Calculated properties

According to r2SCAN+D3(BJ), the point defect Al_Ga in Ga3RuMg2 (space group #166) (substitution level 1/12) has a N(E) within ~0.4 eV of E_F of 0.369 states/eV per atom.

At the OFR2 level, Nb6Pd3S17Br (space group #8) shows a N(E) within ~0.4 eV of E_F of 0.181 states/eV per atom.